{"formula": "gas-phase dissociative ionization e⁻ + TiCl3(OSiMe3) → TiCl2(OSiMe3)⁺ (rearranged) + Cl + 2 e⁻", "xc": "B2GP-PLYP-D3(BJ)//ωB97X-D3(BJ)", "remark": "not checked against measurements", "thermodynamic threshold energy at 0 K [eV]": 11.53}
{"formula": "gaseous tfac", "case": "name: the neutral radical of the trifluoroacetylacetonato ligand", "xc": "binary-encounter-Bethe (BEB) theory on Hartree-Fock orbitals with an ωB97M-V threshold", "remark": "not checked against measurements", "total electron-impact ionization cross section at 12 eV [Å²]": 0.0686, "total electron-impact ionization cross section at 15 eV [Å²]": 0.453, "total electron-impact ionization cross section at 20 eV [Å²]": 2.06, "total electron-impact ionization cross section at 30 eV [Å²]": 6.22, "total electron-impact ionization cross section at 50 eV [Å²]": 10.9, "total electron-impact ionization cross section at 70 eV [Å²]": 12.8}